CsAu3O2 (P-3m1), -1.5% biaxial strain in the (10-10) plane by PBE → strain normal to the (10-10) plane 1.542 %
ordered Ga0.4Al0.6As (R3m, #160), biaxially strained by -4.5% in the (10-10) plane by PBE → strain normal to the (10-10) plane 2.980 %
MgCdZn3O5 (R3m, #160), biaxially strained by +3% in the (10-10) plane by PBE → strain normal to the (10-10) plane -3.197 %
GaAlPSb (R3m, #160), biaxially strained by +3% in the (10-10) plane by PBEsol → strain normal to the (10-10) plane -1.856 %
Mo2Ru3 (R-3m, #166), biaxially strained by -2% in the (10-10) plane by PBE → strain normal to the (10-10) plane 1.850 %